First-principles data

*PFO → *PF + *O over Ru(0001); harmonic transition-state theory on r2SCAN+rVV10//rev-vdW-DF2 (remark: the same calculation in rev-vdW-DF2 missed its lab check on barriers); log10 of the rate constant of the forward reaction in s⁻¹ at 200 °C: 1.7; log10 of the rate constant of the forward reaction in s⁻¹ at 300 °C: 3.7; log10 of the rate constant of the forward reaction in s⁻¹ at 400 °C: 5.1; log10 of the backward rate constant in site⁻¹ s⁻¹ at 300 °C and unit coverages: -2.8
OH-covered SiO2 (101) surface (α-cristobalite model) with 4.9 (Si-O)3Si-OH groups per nm², etch step (*O)3SiF + HCl(g) → (*O)2SiClF + *OH (HCl breaking the Si-O back bond), 1.63 nm² supercell; RPBE//r2SCAN+rVV10 (remark: not checked against measurements); adsorption energy E_ads prior to reaction, with negative values for exothermic adsorption: -0.17 eV; ΔE_rxn (separated reactants → product): 1.39 eV; E_rxn at the lowest-energy site found, separated reactants → product: 0.55 eV
amorphous In-Ga oxide (In:Ga = 1:1), O atom (bonded to 1 In and 2 Ga; 3.76 Å from the defect) at interstitial H (charge -1; as a hydroxyl; nearest metals Ga at 2.4 Å, Ga at 2.5 Å, In at 2.7 Å, In at 2.7 Å and Ga at 2.7 Å); DFT (r2SCAN) (remark: not checked against measurements; a learned potential made the glass; metals trap two of the electrons, and in HSE06 such forms are almost never as stable as charge +1; includes a lasting rearrangement of the glass; without the cell's charged background, about 0.2 eV higher per unit of positive charge; with the core hole its sign may differ); initial-state O 1s core-level shift (CLS) from the mean O binding energy in the defect-free film: 0.13 eV; O 1s binding energy shift without final-state effects, relative to the same atom in the absence of the defect: 0.07 eV
bilayer of α-In2Se3-type Ga2Se3 (fourfold side up) on α-In2Se3-type Ga2Se3 (fourfold side down) in AbBcA AbCcA stacking, stacking listed bottom to top, anions in uppercase; r2SCAN+rVV10 (remark: not checked against measurements); energy relative to AbBcA BcAaB stacking: 82.04 meV per unit cell; spacing of the atomic planes bounding the van der Waals gap: 3.920 Å
bare TiN(100) versus amorphous SiO2 with 4.1 OH per nm², initial uptake of bis(tert-butylimido)bis(dimethylamido)molybdenum after the inhibitor acetic acid (100 Pa; a layer with a one-molecule gap in each cell wherever it stays), precursor at 10 Pa; transition-state theory on optB88-vdW//r2SCAN+rVV10 (no better than guessing on published processes) (remark: r2SCAN+rVV10 missed its lab check on sticking probabilities; first steps on ideal surfaces, not a film's selectivity; one patch of a glass that a learned potential made; the slab has a lower form; this approach missed its lab check on selectivity; uptake on SiO2 is rough; uptake on TiN(100) may be too low); log10 of the uptake rate ratio, TiN(100) versus SiO2, 150 °C: -21.0
one HF molecule on free-standing pristine monolayer 1H-MoS2, bound by physisorption; r2SCAN+rVV10; vertical distance from the center of mass (COM) to the sheet's midplane: 4.43 Å; angle between the line from the molecule's F to its H and the normal that points away from the sheet: 148 degrees; sum of the net atomic Bader charges in the molecule: -0.04 e; shortest contact distance d_min from H in the molecule to S in the sheet: 2.23 Å; F-H bond length in the molecule: 0.939 Å; maximum atomic displacement in the sheet: 0.01 Å
reaction [Ni(H2O)6]²⁺ + CH4N2S ⇌ [Ni(CH4N2S)(H2O)5]²⁺ + H2O in aqueous solution, ligand, in any protonation state: thiourea; ωB97M-V/SMD//B3LYP-D4 with no outer waters (remark: this method missed its lab check; the method's mean absolute error on like measurements is 8.1 log units); log K for binding at 25 °C: 0.7; standard reaction free energy ΔG° at 25 °C: -3.7 kJ mol⁻¹
P adlayer on the Si-terminated Mo5Si3(110) surface, supercell area of 1.01 nm²; rev-vdW-DF2; work function at an adsorbate density of 15.9 nm⁻²: 4.81 eV; average net Bader charge on each adsorbate at 15.9 nm^-2: -0.24 e; work function at an adsorbate density of 16.9 nm⁻²: 4.70 eV; average net Bader charge on each adsorbate at 16.9 nm^-2: -0.20 e; work function at an adsorbate density of 17.9 nm⁻²: 4.63 eV; average net Bader charge on each adsorbate at 17.9 nm^-2: -0.21 e
adlayer of RuCp on Al-terminated RuAl(100), supercell area of 1.61 nm²; RPBE//rev-vdW-DF2 (remark: not checked against measurements; the program warned about an electronic state); average formation energy per adsorbate at a coverage of 4.3 nm⁻², relative to bulk Ru and gas-phase CH4 and H2: 6.84 eV
single Al atom adsorbed on a suspended 2H-WS2 monolayer; dielectric-dependent range-separated hybrid r2SCAN (remark: a shallow level, mostly set by the cell's size; depends on the cell's size; such values missed their lab check); (+/0) charge transition level above the VBM: 2.10 eV; (+/0) charge transition level below the CBM: 0.83 eV; charge-state transition energy E(+1/0) on the absolute vacuum scale: -4.33 eV
V_O defect in amorphous In-Ga oxide, In/Ga = 2/1, model 6 (180 atoms/cell), Fermi level at EC, reservoir ½O2; DFT (r2SCAN) (remark: a learned potential made the glass; not checked against measurements); formation energy E^f[X^q] of the lowest-energy site, q = 0: 2.49 eV
wurtzite AlN with 25% Be and 25% Ti on the cation sublattice, relaxed lattice parameters and positions (zero stress), one Al24Be12Ti12N48 SQS, no configurational averaging; DFT (r2SCAN) (remark: not checked against measurements); unit-cell parameter a: 3.123 Å; c lattice parameter: 4.805 Å